[DFT (PBE)] Eu3GaO (Pm-3m): formation energy = -1.34 eV per atom
[PBE+D3(BJ)] HgZnCl4 (P-4m2, No. 115), in the CdHgCl4 lattice: mean NN distance = 2.479 Å, mean distance between the zinc site and the 4 closest atoms = 2.401 Å